DFT results

When Se on Si's site at the 30° Shockley partial in Si in Fd-3m (Burgers vector 1/6⟨112⟩, line along ⟨110⟩, glide plane (111), core structure: glide set, with its core atoms paired along the line, one defect per 15.4 Å of line) is calculated with HSE06 on r2SCAN geometries (remark: not checked against measurements), the thermodynamically stable defect charge state at the core, midgap Fermi level is 0.00 e, the lowest-formation-energy charge state in the bulk crystal, EF at midgap is 1 e, the (+1/0) transition level above the bulk valence band maximum for the defect at the dislocation core is 0.48 eV, the ε(+2/+1) − E_VBM in the bulk is 0.56 eV and the ε(+1/0) − E_VBM in the bulk is 0.92 eV.